DFT results

r²SCAN predicts that La₂Pt₃CuSi₄ (P-4m2) has a bulk modulus of 144 GPa.
r²SCAN predicts that LaZrNi₂As₂ (P-3m1) has a bulk modulus of 129 GPa.
r²SCAN predicts that ScS (P63/mmc) has a bulk modulus of 107 GPa.
r²SCAN predicts that ScGeSe (P4/nmm) has a bulk modulus of 84 GPa.